{"compound": "O7TeZr2", "space_group": "P2_1/c", "method": "r²SCAN", "density [g/cm³]": 5.61, "energy above competing phases [meV/atom]": 71, "cohesive energy [eV/atom]": 5.92}
{"compound": "CuGa3Ge6Lu6Ni2Y6", "space_group": "Pm", "method": "r²SCAN", "remark": "the magnetic order is undecided", "magnetic moment [μB/atom]": 0.05}